Simulation summary

monoclinic Sn₂AuSiAs₃ (No. 8) was studied in r2SCAN+rVV10, where its formation energy from the elements equals -0.02 eV/atom. monoclinic B₂O₃ (No. 9) was studied in diffusion Monte Carlo on cohesion (with LDA's fixed nodes, against r2SCAN), where its DMC correction to E_coh equals -0.01 eV/atom. rhombohedral InNiCu₂ (No. 160) was studied in r²SCAN, where its formation energy from the elements equals -0.01 eV/atom. Within r2SCAN+rVV10, trigonal SnSc₂Au₂S₄ (No. 156) is found to have a formation energy from the elements of -1.21 eV/atom. monoclinic Al₂Ag₃La₃ (No. 11) was studied in r²SCAN (remark: the magnetic order is undecided), where its net spin moment equals 0.04 μB per atom. tetragonal FeS was studied in r²SCAN, where its formation energy from the elements equals -0.55 eV/atom. In the lab, FeS (α, P-62c) shows a formation enthalpy of -0.499 eV/atom (298 K). Fe2CuAl2 (I4/mmm) (j: 0.6, double counting: fixed, bands: pbesol, kelvin: 600) was studied in PBEsol+DMFT at 600 K with J = 0.6 eV and a fixed double counting, where its magnetic-ion share of the DMFT DOS at the gap edge where that share is smaller (0 if gapless or if a wide band sets the gap) equals 0.00 %. tetragonal PtCaO₂ (No. 127) was studied in r²SCAN, where its volume equals 13.6 Å^3/atom. Within r²SCAN, orthorhombic Al₂Co₅Ca₃Si₅ (No. 25) is found to have a shear modulus of 79 GPa and an E-modulus of 193 GPa. monoclinic TaSc₂CuN₄ (No. 8) was studied in r²SCAN, where its net spin moment equals 0.00 μB per atom. fluorite-type CoSi₂ (No. 225) (double counting: fixed, bands: r2scan, kelvin: 600) was studied in r2SCAN+DMFT at 600 K with a fixed double counting, where its magnetic-ion share of the DMFT DOS at the gap edge where that share is smaller (0 if gapless or if a wide band sets the gap) equals 0.00 %. Within r²SCAN, triclinic Sn₃In₂Si₂ (No. 1) is found to have a formation energy from the elements of 0.06 eV/atom. Within r²SCAN, monoclinic CuNiV₂ (No. 6) is found to have a net spin moment of 0.02 μB per atom. YCo (R-3m) was studied in r²SCAN, where its crystallographic density D_x equals 5.36 g cm⁻³, its energy above the lowest-energy combination of other phases equals -20 meV/atom, its cohesive energy (E_coh) equals 4.54 eV/atom and its N(E_F) equals 0.58 per eV per atom. triclinic FeCoF₅ (No. 2) was studied in r2SCAN+U, where its volume equals 12.7 Å^3/atom. Within r²SCAN, NiZrWN4 (Imma) is found to have a net spin moment of 0.00 μB per atom. Within r2SCAN+rVV10, triclinic Zr₂Te₃F₂ (No. 2) is found to have a crystallographic density D_x of 5.61 g cm⁻³, an energy above the lowest-energy combination of other phases of 56 meV/atom, a cohesive energy (E_coh) of 5.12 eV/atom and a N(E_F) of 0.13 per eV per atom. Y2Tc2O7 (Fd-3m) was studied in r²SCAN, where its largest local moment equals 1.70 Bohr magnetons, its magnetisation μ_0M equals 0.00 T and its energy by which FM order is favored over the best competing order equals -49 meV per magnetic atom. Within r²SCAN, Mn4Cu2Au2N (I4/mmm) is found to have a bulk modulus K of 128 GPa. Within r2SCAN+U, rhombohedral RuCrMg₂O₆ (No. 146) is found to have a crystallographic density D_x of 4.91 g cm⁻³ and an energy above the lowest-energy combination of other phases of 26 meV/atom. orthorhombic Ge₄Mo₂O₉ (No. 55) was studied in r2SCAN+U, where its largest local moment equals 1.65 Bohr magnetons, its magnetisation μ_0M equals 0.00 T and its energy by which FM order is favored over the best competing order equals -467.3 meV per magnetic atom. Zn3In2O4 (R-3m) was studied in r²SCAN, where its net spin moment equals 0.00 μB per atom. Within r²SCAN, trigonal Gd₃La₁₃O₂₃ (No. 156) is found to have a volume of 16.4 Å^3/atom. Within r²SCAN, tetragonal AlZn₂CuNi₃Ta (No. 129) is found to have a net spin moment of 0.00 μB per atom.